{"compound": "(0 1 0) Cd5SeTe4 surface", "space_group": "R3m", "system": "9.3 Å thin film", "method": "r2SCAN", "remark": "doubtful: it includes the strain energy of another functional's geometry", "surface energy σ [J/m^2]": 0.26}
{"compound": "(11-20) InGaNAs surface", "space_group": "P3m1", "system": "5.7 Å thin film", "method": "PBE+D3(BJ)", "remark": "doubtful: it includes the strain energy of another functional's geometry", "surface energy σ [J/m^2]": 0.82}